Calculated properties

| Formula | Space group | Case | Theory | Remark | Result |
|---|---|---|---|---|---|
| IrPt₂ | Immm | - | PBE | - | density of electronic states g(E) within roughly 0.2 eV on either side of the Fermi level 1.737 states/eV per atom |
| PtPb | - | (101̄0) surface slab, around 11 Å in thickness | PBEsol | doubtful: the k-mesh, or the interpolation on it, may be too coarse | density of electronic states g(E) within roughly 0.2 eV on either side of the Fermi level 0.506 states/eV per atom |
| 1T-ferrous chloride | P3̄m1 | 2D sheet, layer count 3 | rev-vdW-DF2 | - | density of electronic states g(E) within roughly 0.2 eV on either side of the Fermi level 0.803 states/eV per atom; spin polarization near the Fermi level -100 %; largest single-site spin moment (m_max) 3.498 Bohr magnetons |
| MnP-type PdSi | Pnma | (001) surface, 12.3 Å film | WC | - | density of electronic states g(E) within roughly 0.2 eV on either side of the Fermi level 0.438 states/eV per atom |
| FeB-type YNi(010) surface | Pnma | 4.1-Å-thick slab | PBEsol | doubtful | density of electronic states g(E) within roughly 0.2 eV on either side of the Fermi level 0.466 states/eV per atom |
| AuCuSnBi(112̄0) surface | P3m1 | 6.7-Å-thick slab | PBE | - | density of electronic states g(E) within roughly 0.2 eV on either side of the Fermi level 0.529 states/eV per atom |
| Au3In | Pmmn | (100) surface, 4.7 Å film | LDA (VWN) | - | density of electronic states g(E) within roughly 0.2 eV on either side of the Fermi level 0.379 states/eV per atom |
| Ba2P | R-3m | (10-11) surface, 7.8 Å film | MS2 | - | density of electronic states g(E) within roughly 0.2 eV on either side of the Fermi level 0.581 states/eV per atom |
| Al | Fm-3m | (001) surface, 22.1 Å film | r²SCAN | - | density of electronic states g(E) within roughly 0.2 eV on either side of the Fermi level 0.352 states/eV per atom |
| Cu3Au-type AuAg₃(111) surface | - | 4.8-Å-thick slab | WC | doubtful | density of electronic states g(E) within roughly 0.2 eV on either side of the Fermi level 0.268 states/eV per atom |
| ZrOs₂(101̄0) surface | P6₃/mmc | 13.4-Å-thick slab | PBEsol | - | density of electronic states g(E) within roughly 0.2 eV on either side of the Fermi level 1.136 states/eV per atom |
| EuZn2PAs | P3m1 | - | PBEsol | - | density of electronic states g(E) within roughly 0.2 eV on either side of the Fermi level 0.685 states/eV per atom; spin polarization near the Fermi level 94.11 %; largest single-site spin moment (m_max) 6.553 Bohr magnetons |
| hcp silver(0001) surface | P6₃/mmc | 9.6-Å-thick slab | AM05 | - | density of electronic states g(E) within roughly 0.2 eV on either side of the Fermi level 0.364 states/eV per atom |
| NiSi | - | (010) film, about 8 Å thick, with Pt for the outermost Ni | PBEsol | - | density of electronic states g(E) within roughly 0.2 eV on either side of the Fermi level 0.218 states/eV per atom |
| hcp Mg | P63/mmc | (0001) surface, 10.3 Å film | PBE | doubtful | density of electronic states g(E) within roughly 0.2 eV on either side of the Fermi level 0.485 states/eV per atom |
| PbCdTe2 | R-3m | - | LDA | - | density of electronic states g(E) within roughly 0.2 eV on either side of the Fermi level 0.157 states/eV per atom; average v_F 5.078 10⁵ m/s |